Simulation summary

[r²SCAN] low-density a-InGaZnO4 model with ρ = 5.53 g·cm⁻³, O atom (bonded to 2 Ga and 1 Zn; 2.95 Å from the defect) at an O vacancy (charge +2; the missing O was bonded to 1 In, 2 Ga and 1 Zn; nearest metals Ga at 2.1 Å, Ga at 2.2 Å, In at 2.5 Å, Zn at 2.8 Å and Ga at 3.7 Å) (remark: not checked against measurements; a learned potential made the glass; without the cell's charged background, about 0.2 eV higher per unit of positive charge; with the core hole its sign may differ): initial-state chemical shift of the O 1s binding energy from its mean in the defect-free film = 0.44 eV, defect-induced initial-state shift in the O 1s binding energy of the same atom = 0.15 eV